Calculated properties

PET-OMAD-S (machine-learned potential) predicts that intermetallic TiTaMoAl5 in P4/mmm, no. 123 has a polycrystalline shear modulus in the Voigt-Reuss-Hill approximation of 66.43 GPa, an isotropic Young's modulus in the Voigt–Reuss–Hill (VRH) scheme of 169.7 GPa, a single-crystal elastic constant C11 of 182.9 GPa, a single-crystal elastic constant C12 of 129.5 GPa, a single-crystal elastic constant C13 of 84.27 GPa and a single-crystal elastic constant C33 of 185.2 GPa.